Task: estimate the rev-vdW-DF2 result for CH2OH adsorbed on the Al/Ni termination of NiAl(110) (remark: this method missed its lab check).
Answer: formation energy relative to CH4(g), H2O(g) and H2(g) 1.30 eV